Simulation summary

SrZn2Sb2(10-11) surface in No. 164, film 13.8 angstroms in thickness
functional: DFT (PBEsol)
surface energy per unit area: 0.6 J/m^2

MgAg in Pm-3m, (110) surface, 9.1 Å film
functional: MACE-MPA-0 (machine-learned potential)
surface energy per unit area: 0.8 J/m^2